DFT results

Ru2BiO6 (space group P-31m) by SevenNet-0 (machine-learned potential) → heat of formation -1.06 eV atom⁻¹
Ca4RuO6 (space group R-3c) by DFT (PBEsol) → electronic density of states near the Fermi level (within about 0.4 eV) 0.293 states/eV per atom, spin polarization near E_F -75.24 %, maximum spin magnetic moment on a single atom 1.344 μB
Co5 Cu2 (space group C2/m) by N12 → electronic density of states near the Fermi level (within about 0.2 eV) 1.130 states/eV per atom, spin polarization near E_F -76.02 %, maximum spin magnetic moment on a single atom 1.582 μB
Sr3Zn (space group P4/mmm) by AM05 → electronic density of states near the Fermi level (within about 0.2 eV) 0.965 states/eV per atom, mean magnitude of the group velocity on the Fermi surface 3.376 10⁵ m/s
S4 Sc5 Se1 (space group Immm) by r2SCAN+D3(BJ) → cell volume per atom 17.9 Å³ per atom
Au2 Bi1 Sn1 (space group P-6m2) by rMS-RPBEl (remark: doubtful: it includes the strain energy of another functional's geometry) → energy per atom referenced to the Cm structure 17.22 meV/atom
B5PAs3Sb (space group R3m), +2% biaxial strain in the (10-10) plane by HSE06 hybrid DFT → cell volume per atom 14.5 Å³ per atom
F6 Ga1 Lu1 (space group R-3) by HSE06 hybrid DFT → calculated VBM–CBM gap 8.78 eV
Ca1 F6 Re1 (space group R-3), uniaxially strained by -1.6% along [0001] by B1WC (remark: doubtful: the cell may not be fully relaxed) → threshold energy for strong absorption (10 per micrometer) 7.612 eV, reflectance at 589 nm 3.217 %, refractive index at 589 nm 1.437, refractive index at 193 nm 1.582, imaginary part of the refractive index at 193 nm 0.002
Ca2 Fe3 O8 Sc1 (space group Cm) by HSE06 hybrid DFT → ρ 4.540 g/cm^3, mean nearest-neighbor separation 2.049 angstrom, lattice constant a 9.978 angstrom, unit-cell edge length b 3.051 angstrom, c 10.11 angstrom, interaxial angle β in the conventional cell 90.73 °
Hg2 Te5 Zn3 (space group I-4m2), biaxially strained by +3% in the (001) plane, cell otherwise fixed by DFT (PBEsol) → E(ε) − E(0) 15.20 meV/atom, mean in-plane stress σ_∥ (positive = tensile) 2.644 GPa
Al5NAs2Sb2 (space group R3m) by HSE06 hybrid DFT → electronic density of states near the Fermi level (within about 0.2 eV) 0.066 states/eV per atom
Co3 Mn1 Ni3 Pt1 (space group Amm2) by r2SCAN meta-GGA → magnetic moment 1.46 Bohr magnetons per atom
F6 Na2 Te1 (space group P-31c) by DFT (PBEsol) → median ħω of optical transitions 7.830 eV, energy relative to the P312 ordering -1.523 meV/atom
wurtzite HgSe by r2SCAN meta-GGA → bulk elastic modulus 50 GPa [measured: HgSe (F-43m): bulk modulus 48.3 GPa]
Y3NbO7 (space group Cmcm), +1.6% biaxial strain in the (001) plane by PBE0 → calculated direct band gap 5.377 eV